Calculations on a free-standing ZrO2 slab (parent phase: polar orthorhombic Pca21, orientation: (011), cation layers: 8) (c as the polar axis, uptake of 3 H2O per surface plus transfer of 1 H⁺ from the positive to the negative surface, cell area 38 Å²) with LDA on r2SCAN+rVV10 geometries (remark: not checked against measurements; some molecules are loosely bound and turn easily; sensitive to the arrangement of H) yield a vacuum level on the side the polarization points toward minus that on the opposite side of -0.78 eV.